Calculated properties

DFT-PBE predicts that CdMnO2 in R-3m (+2.25% biaxial strain in the (0001) plane) (remark: not the ground state) has a magnetic moment of 1.24 μB/atom.
DFT-PBEsol predicts that hexagonal C2GeTi in P63mc ((0001) biaxial strain, ε = +1.6%) has a calculated E_gap of 1.15 eV.
LAK gives CoCdO3 in Pnma a magnetic moment of 0.58 μB/atom.
PBE+U predicts that orthorhombic sodium calcium nickel fluoride NaCaNi2F7 in Imma has a maximum site-projected spin moment of 1.840 μ_B.
PET-OMat-S (machine-learned potential) predicts that tetragonal magnesium hafnium silicide MgHf11Si8 in P4/m has a lowest zone-center optical phonon frequency (negative if imaginary) of 79.72 cm⁻¹.
DFT-PBE gives tetragonal intermetallic MnFePdNi in P4mm a magnetic moment of 1.88 μB/atom.
MACE-MPA-0 (machine-learned potential) gives Cd2Zn3SeTe4 in R3m (remark: without LO-TO splitting) a highest-frequency Γ mode without LO–TO splitting of 181 cm⁻¹.
DFT-PBE predicts that tetragonal barium strontium hafnium oxide BaSrHf2O6 in P4/mmm (+2% axial strain along [110] at fixed cross-section) (remark: doubtful: the cells may differ in a second way, such as a distortion that only some of them made, so their differences needn't come from the stated change) has a calculated E_gap of 3.68 eV.